1. triclinic IrSe3 (P-1, No. 2), no spin: r2SCAN+rVV10 calculated density 8.92 g/cc, E_coh 4.27 eV per atom, total density of states (TDOS) at E_F 0.192 per eV per atom